DFT results

r2SCAN gives tetragonal Ag1 O4 S1 (space group I-4) a conduction-band density-of-states effective mass of 6.1 m0, an effective conduction band density of states (300 K) of 3.8e+20 per cm³, a hole effective mass of 7.4 m0, a DOS effective mass m*_DOS (holes) of 8.6 m0, a Nv at 300 K of 6.3e+20 per cm³ and a spacing between the uppermost valence band and the next one of like spin of 0.52 eV.
r²SCAN+U gives Sr3GdCoO6 (space group R-3c) a conduction-band density-of-states effective mass of 17 m0, an effective conduction band density of states (300 K) of 1.8e+21 per cm³, a splitting between the lowest CB and the next like-spin CB of 0.00 eV, an energy distance to the bottom of the conduction band of opposite spin of 0.01 eV, a hole effective mass of 2.6 m0 and a DOS effective mass m*_DOS (holes) of 1.7 m0.
r2SCAN gives RaLaF5 (space group C2/c) a conduction-band density-of-states effective mass of 31 m0, an effective conduction band density of states (300 K) of 4.3e+21 per cm³, a CB1–CB2 separation of 0.00 eV, a hole effective mass of 6.5 m0, a DOS effective mass m*_DOS (holes) of 8.1 m0 and a Nv at 300 K of 5.8e+20 per cm³.
r²SCAN+rVV10 predicts that monoclinic Ge1 Se3 Sr1 (space group P21/c) has a conduction-band density-of-states effective mass of 0.29 m0, an effective conduction band density of states (300 K) of 4e+18 per cm³, a CB1–CB2 separation of 0.45 eV, a hole effective mass of 0.59 m0, a DOS effective mass m*_DOS (holes) of 1.3 m0 and a Nv at 300 K of 3.6e+19 per cm³.
r2SCAN gives orthorhombic F8 Mg1 Sr1 Zn2 (space group Cmmm) a conduction-band density-of-states effective mass of 0.53 m0, an effective conduction band density of states (300 K) of 9.7e+18 per cm³, a CB1–CB2 separation of 3.10 eV, a hole effective mass of 5.6 m0, a DOS effective mass m*_DOS (holes) of 16 m0 and a Nv at 300 K of 1.5e+21 per cm³.
r²SCAN+rVV10 predicts that K2PbHgI4 (space group C2/m) has a conduction-band density-of-states effective mass of 1.8 m0, an effective conduction band density of states (300 K) of 5.9e+19 per cm³, a CB1–CB2 separation of 0.60 eV, a hole effective mass of 2.6 m0, a DOS effective mass m*_DOS (holes) of 5.4 m0 and a Nv at 300 K of 3.1e+20 per cm³.
r²SCAN+U+rVV10 predicts that trigonal Ag1 Br6 Mn1 Na1 (space group P312) has a conduction-band density-of-states effective mass of 10 m0, an effective conduction band density of states (300 K) of 8.2e+20 per cm³, a splitting between the lowest CB and the next like-spin CB of 0.03 eV, a hole effective mass of 10 m0, a DOS effective mass m*_DOS (holes) of 9.7 m0 and a Nv at 300 K of 7.6e+20 per cm³.
r2SCAN predicts that monoclinic Bi2 O11 Te4 (space group P21/c) has a conduction-band density-of-states effective mass of 2.4 m0, an effective conduction band density of states (300 K) of 9.4e+19 per cm³, a CB1–CB2 separation of 0.00 eV, a hole effective mass of 5.9 m0, a DOS effective mass m*_DOS (holes) of 5.6 m0 and a Nv at 300 K of 3.3e+20 per cm³.
r2SCAN predicts that monoclinic Be3 K4 O5 (space group C2/c) has a conduction-band density-of-states effective mass of 0.52 m0, an effective conduction band density of states (300 K) of 9.4e+18 per cm³, a CB1–CB2 separation of 1.59 eV, a hole effective mass of 17 m0, a DOS effective mass m*_DOS (holes) of 15 m0 and a Nv at 300 K of 1.5e+21 per cm³.
r²SCAN+U predicts that monoclinic Bi1 F5 Mn1 (space group C2/c) has a conduction-band density-of-states effective mass of 1.2 m0, an effective conduction band density of states (300 K) of 3.5e+19 per cm³, a splitting between the lowest CB and the next like-spin CB of 1.49 eV, a hole effective mass of 7.7 m0, a DOS effective mass m*_DOS (holes) of 14 m0 and a Nv at 300 K of 1.3e+21 per cm³.
r²SCAN+U+rVV10 predicts that trigonal Br6 Li1 Mn1 Tl1 (space group P312) has a conduction-band density-of-states effective mass of 0.25 m0, an effective conduction band density of states (300 K) of 3.2e+18 per cm³, a splitting between the lowest CB and the next like-spin CB of 0.57 eV, a hole effective mass of 1.2 m0, a DOS effective mass m*_DOS (holes) of 2.8 m0 and a Nv at 300 K of 1.2e+20 per cm³.
r²SCAN+U predicts that MgV3(SO4)6 (space group P1) has a conduction-band density-of-states effective mass of 10 m0, an effective conduction band density of states (300 K) of 7.9e+20 per cm³, a splitting between the lowest CB and the next like-spin CB of 0.10 eV, an energy distance to the bottom of the conduction band of opposite spin of 1.05 eV, a hole effective mass of 28 m0 and a DOS effective mass m*_DOS (holes) of 10 m0.